According to ωB97M-V//ωB97X-D3(BJ), gaseous CoCl(CO)3 has a multiplicity of the most stable spin state of 3.
At the ωB97M-V//ωB97X-D3(BJ) level, gaseous Cu(acac)⁺ (cation of: (acetylacetonato)copper) shows a ground state multiplicity M of 2.
According to ωB97M-V//ωB97X-D3(BJ), gaseous RuI4 (name: ruthenium tetraiodide) has a ground state multiplicity M of 1.
At the ωB97M-V//ωB97X-D3(BJ) level, gaseous MoH(CO)⁺ (cation of: carbonylhydridomolybdenum) shows a ground state multiplicity M of 5.